Computed values

Within revTPSS, Co₃NiSi₈ [Pm-3m] is found to have a total magnetic moment per atom of 0.0 μ_B/atom. Within r2SCAN meta-GGA, a neutral O vacancy in Ruddlesden-Popper Sr3Mo2O7 [I4/mmm] (O-rich) is found to have a defect formation enthalpy ΔH_f of 5.5 eV. Within DFT (PBEsol), Pd in dilute solid solution in beta-V₂N is found to have a solution energy of Pd on the V site of 2.35 eV, a solution energy of Pd on the V site at saturation of 2.52 eV and a ΔV per Pd-for-V substitution of 3.5 Å³. Within r2SCAN, from the Fermi surface, CaLu₂Co₉ [R-3m] is found to have an average unscreened plasma frequency of 3.18 eV. Within r2SCAN meta-GGA, the (112) surface of BaPtSn3 [I4mm] is found to have an adsorption energy of intact CO₂ (r²SCAN) of -0.55 eV. LiYGe [F-43m] was studied in r2SCAN+rVV10, where its shear modulus G equals 26 GPa and its tensile modulus equals 66 GPa. Ca₃Ga₂O₆ [P2₁/c] was studied in DFT (PBEsol), where its ΔH_f equals -2.5 eV per atom. Sr₈Ta₁₅PO₄₈ [P1] was studied in HSEsol, where its volume per atom equals 13 A^3/atom. Pd₈Ge₂As(10-11) [R-3c] was studied in r2SCAN meta-GGA, where its surface energy per unit area equals 1.3 J/m2. BaPd₃Si [Imma] was studied in r2SCAN+rVV10, where its ΔH_f equals -0.7 eV per atom. Within HSE06 hybrid DFT, ordered ZnSn₀.₅Si₀.₅P₂ [I-4] is found to have a calculated E_g (direct) of 2.14 eV and a calculated SOC-corrected band gap of 1.91 eV. Within r2SCAN meta-GGA, Hf₅Sn₂N₃ [R-3m] is found to have a shear modulus G of 101 GPa and a tensile modulus of 255 GPa. Within r2SCAN+rVV10, against HSE06's band edges, interstitial copper (Cuᵢ) in Sr₃PdAs₂ [Pnma] is found to have a donor ionization energy of 0.06 eV and a min(E_T − E_V, E_C − E_T) for the deepest defect level of 0.06 eV. Ca₈La₈Co₇CrNb₈O₄₈ [P1] was studied in r2SCAN+U, where its volume per atom equals 12 A^3/atom. Within band alignment in G0W0 (on r2SCAN's bands), PbZrO₄(010) [P2/c] is found to have a G₀W₀ ionisation potential (IP) of 8.19 eV and a one-shot GW electron affinity at the most stable facet of 4.80 eV. Within r2SCAN+rVV10, ZnBe₂Te₃ [Imm2] is found to have a ΔH_f of -0.5 eV per atom.